DFT results

[detailed balance with unit sticking on rev-vdW-DF2] CH3CH(CH3)OH adsorbed on Mo(110) (remark: this method missed its lab check on binding energies): log10 of the rate constant for desorption in s⁻¹ at 200 °C = 6.5, log10 of the rate constant for desorption in s⁻¹ at 300 °C = 8.3, log10 of the rate constant for desorption in s⁻¹ at 400 °C = 9.5
[detailed balance with unit sticking on optB88-vdW//rev-vdW-DF2] HCOOH adsorbate on Ru(10-11) (remark: the same calculation in rev-vdW-DF2 missed its lab check on binding energies): log10 of the rate constant for desorption in s⁻¹ at 200 °C = 7.0, log10 of the rate constant for desorption in s⁻¹ at 300 °C = 8.9, log10 of the rate constant for desorption in s⁻¹ at 400 °C = 10.2
[detailed balance with unit sticking on optB88-vdW//rev-vdW-DF2] CH3NH2/MoSi2(110) (tetragonal phase, Mo/Si-terminated) (remark: the same calculation in rev-vdW-DF2 missed its lab check on binding energies): log10 of the rate constant for desorption in s⁻¹ at 200 °C = 2.9, log10 of the rate constant for desorption in s⁻¹ at 300 °C = 5.3, log10 of the rate constant for desorption in s⁻¹ at 400 °C = 6.9
[detailed balance with unit sticking on optB88-vdW//rev-vdW-DF2] SiI3CH3 adsorbed on Si-terminated TiSi2(111) (Strukturbericht C54) (remark: the same calculation in rev-vdW-DF2 missed its lab check on binding energies): log10 of the rate constant for desorption in s⁻¹ at 200 °C = 9.8, log10 of the rate constant for desorption in s⁻¹ at 300 °C = 11.0, log10 of the rate constant for desorption in s⁻¹ at 400 °C = 11.8